Computed values

Crystal & Case & Functional & Remark & Result \\
\hline
an isolated pair of neutral V and W atoms & lowest electronic state found, head-on collision, by centre-of-mass energy & scalar-relativistic r2SCAN & not checked against measurements & distance of closest approach (at 300 eV) 0.835 Å; distance of closest approach (at 1000 eV) 0.625 Å; distance of closest approach (at 3000 eV) 0.4497 Å \\
an isolated pair of neutral Li and Ru atoms & lowest electronic state found, head-on collision, by centre-of-mass energy & scalar-relativistic LDA & not checked against measurements & distance of closest approach (at 1000 eV) 0.3193 Å; distance of closest approach (at 3000 eV) 0.186 Å \\
carbon–yttrium neutral-atom pair in isolation & lowest electronic state found, head-on collision, by centre-of-mass energy & scalar-relativistic CCSD(T) & not checked against measurements & distance of closest approach (at 1000 eV) 0.3954 Å; distance of closest approach (at 3000 eV) 0.2487 Å \\
calcium–ruthenium neutral-atom pair in isolation & lowest electronic state found, head-on collision, by centre-of-mass energy & scalar-relativistic ωB97M-V & not checked against measurements & distance of closest approach (at 1 eV) 1.771 Å; distance of closest approach (at 3 eV) 1.635 Å; distance of closest approach (at 10 eV) 1.458 Å; distance of closest approach (at 30 eV) 1.262 Å; distance of closest approach (at 100 eV) 1.017 Å; distance of closest approach (at 300 eV) 0.803 Å \\
helium–hafnium neutral-atom pair in isolation & lowest electronic state found, head-on collision, by centre-of-mass energy & scalar-relativistic LDA & not checked against measurements & distance of closest approach (at 300 eV) 0.4667 Å; distance of closest approach (at 1000 eV) 0.295 Å; distance of closest approach (at 3000 eV) 0.1817 Å \\
lithium–mercury neutral-atom pair in isolation & lowest electronic state found, head-on collision, by centre-of-mass energy & scalar-relativistic PBE0 & not checked against measurements & distance of closest approach (at 1 eV) 2.002 Å; distance of closest approach (at 3 eV) 1.715 Å; distance of closest approach (at 10 eV) 1.361 Å; distance of closest approach (at 30 eV) 1.065 Å; distance of closest approach (at 100 eV) 0.780 Å; distance of closest approach (at 300 eV) 0.554 Å \\
manganese–thallium neutral-atom pair in isolation & lowest electronic state found, head-on collision, by centre-of-mass energy & scalar-relativistic PBE0 & not checked against measurements & distance of closest approach (at 300 eV) 0.887 Å; distance of closest approach (at 1000 eV) 0.656 Å; distance of closest approach (at 3000 eV) 0.4749 Å \\
sulfur–scandium neutral-atom pair in isolation & lowest electronic state found, head-on collision, by centre-of-mass energy & scalar-relativistic CCSD(T) & not checked against measurements & distance of closest approach (at 1 eV) 1.639 Å; distance of closest approach (at 3 eV) 1.579 Å; distance of closest approach (at 30 eV) 1.212 Å; distance of closest approach (at 100 eV) 0.941 Å; distance of closest approach (at 300 eV) 0.701 Å; distance of closest approach (at 1000 eV) 0.4531 Å \\
yttrium–tungsten neutral-atom pair in isolation & lowest electronic state found, head-on collision, by centre-of-mass energy & scalar-relativistic PBE0 & not checked against measurements; lacks spin-orbit coupling, which matters here & distance of closest approach (at 1 eV) 1.859 Å; distance of closest approach (at 3 eV) 1.772 Å; distance of closest approach (at 10 eV) 1.615 Å; distance of closest approach (at 30 eV) 1.418 Å; distance of closest approach (at 100 eV) 1.169 Å \\
iodine–bismuth neutral-atom pair in isolation & lowest electronic state found, head-on collision, by centre-of-mass energy & scalar-relativistic CCSD(T) & not checked against measurements; lacks spin-orbit coupling, which matters here & distance of closest approach (at 1 eV) 2.217 Å; distance of closest approach (at 3 eV) 2.111 Å; distance of closest approach (at 10 eV) 1.907 Å; distance of closest approach (at 30 eV) 1.649 Å; distance of closest approach (at 100 eV) 1.334 Å \\
an isolated pair of neutral N and Te atoms & lowest electronic state found, head-on collision, by centre-of-mass energy & scalar-relativistic CCSD(T) & not checked against measurements & distance of closest approach (at 1000 eV) 0.4559 Å; distance of closest approach (at 3000 eV) 0.2908 Å \\
arsenic–tellurium neutral-atom pair in isolation & lowest electronic state found, head-on collision, by centre-of-mass energy & scalar-relativistic LDA & not checked against measurements & distance of closest approach (at 1 eV) 1.828 Å; distance of closest approach (at 3 eV) 1.766 Å; distance of closest approach (at 10 eV) 1.628 Å; distance of closest approach (at 30 eV) 1.424 Å; distance of closest approach (at 100 eV) 1.148 Å; distance of closest approach (at 300 eV) 0.905 Å \\
oxygen–chromium neutral-atom pair in isolation & lowest electronic state found, head-on collision, by centre-of-mass energy & scalar-relativistic Hartree-Fock & not checked against measurements & distance of closest approach (at 3 eV) 1.323 Å; distance of closest approach (at 10 eV) 1.155 Å; distance of closest approach (at 30 eV) 0.952 Å; distance of closest approach (at 100 eV) 0.732 Å; distance of closest approach (at 300 eV) 0.555 Å; distance of closest approach (at 1000 eV) 0.3693 Å \\
strontium–tungsten neutral-atom pair in isolation & lowest electronic state found, head-on collision, by centre-of-mass energy & scalar-relativistic MP2 & not checked against measurements; lacks spin-orbit coupling, which matters here; less sure, as one determinant describes the pair poorly & distance of closest approach (at 1 eV) 2.287 Å \\
neon–vanadium neutral-atom pair in isolation & lowest electronic state found, head-on collision, by centre-of-mass energy & scalar-relativistic LDA & not checked against measurements & distance of closest approach (at 1000 eV) 0.3992 Å; distance of closest approach (at 3000 eV) 0.247 Å \\
oxygen–argon neutral-atom pair in isolation & lowest electronic state found, head-on collision, by centre-of-mass energy & scalar-relativistic CCSD(T) & not checked against measurements & distance of closest approach (at 1000 eV) 0.3438 Å; distance of closest approach (at 3000 eV) 0.2098 Å \\
an isolated pair of neutral Se and Tl atoms & lowest electronic state found, head-on collision, by centre-of-mass energy & scalar-relativistic ωB97M-V & not checked against measurements & distance of closest approach (at 300 eV) 0.947 Å; distance of closest approach (at 1000 eV) 0.702 Å; distance of closest approach (at 3000 eV) 0.514 Å \\
manganese–bismuth neutral-atom pair in isolation & lowest electronic state found, head-on collision, by centre-of-mass energy & scalar-relativistic Hartree-Fock & not checked against measurements & distance of closest approach (at 1000 eV) 0.664 Å; distance of closest approach (at 3000 eV) 0.4805 Å \\
fluorine–chromium neutral-atom pair in isolation & lowest electronic state found, head-on collision, by centre-of-mass energy & scalar-relativistic LDA & not checked against measurements & distance of closest approach (at 1000 eV) 0.3858 Å; distance of closest approach (at 3000 eV) 0.2392 Å \\
pair of neutral Na atoms in vacuum & lowest electronic state found, head-on collision, by centre-of-mass energy & scalar-relativistic CCSD(T) & not checked against measurements & distance of closest approach (at 1000 eV) 0.3276 Å; distance of closest approach (at 3000 eV) 0.1954 Å \\
an isolated pair of neutral Br and Hg atoms & lowest electronic state found, head-on collision, by centre-of-mass energy & scalar-relativistic LDA & not checked against measurements & distance of closest approach (at 1 eV) 1.987 Å; distance of closest approach (at 3 eV) 1.877 Å; distance of closest approach (at 10 eV) 1.683 Å; distance of closest approach (at 30 eV) 1.456 Å; distance of closest approach (at 100 eV) 1.185 Å; distance of closest approach (at 300 eV) 0.948 Å \\
iridium–platinum neutral-atom pair in isolation & lowest electronic state found, head-on collision, by centre-of-mass energy & scalar-relativistic PBE0 & not checked against measurements; lacks spin-orbit coupling, which matters here & distance of closest approach (at 1 eV) 1.850 Å; distance of closest approach (at 3 eV) 1.788 Å; distance of closest approach (at 10 eV) 1.656 Å; distance of closest approach (at 30 eV) 1.475 Å; distance of closest approach (at 100 eV) 1.236 Å; distance of closest approach (at 300 eV) 1.011 Å \\
an isolated pair of neutral Ca and Xe atoms & lowest electronic state found, head-on collision, by centre-of-mass energy & scalar-relativistic MP2 & not checked against measurements & distance of closest approach (at 1 eV) 2.719 Å; distance of closest approach (at 3 eV) 2.321 Å; distance of closest approach (at 10 eV) 1.924 Å; distance of closest approach (at 30 eV) 1.570 Å; distance of closest approach (at 100 eV) 1.193 Å; distance of closest approach (at 300 eV) 0.883 Å \\
an isolated pair of neutral B and Br atoms & lowest electronic state found, head-on collision, by centre-of-mass energy & scalar-relativistic ωB97M-V & not checked against measurements & distance of closest approach (at 1 eV) 1.376 Å; distance of closest approach (at 3 eV) 1.324 Å; distance of closest approach (at 10 eV) 1.205 Å; distance of closest approach (at 30 eV) 1.030 Å; distance of closest approach (at 100 eV) 0.781 Å; distance of closest approach (at 300 eV) 0.552 Å \\